potassium nitrate (space group R3m, rhombohedral) (biaxially strained by +1% in the (10$\bar{1}$0) plane, cell otherwise fixed) was studied in GGA-PBEsol, where its calculated energy gap equals 3.0 eV.
Within AM05, Ca$_{3}$Pd$_{2}$ (space group Immm, orthorhombic) is found to have a formation enthalpy of -0.5 eV atom⁻¹.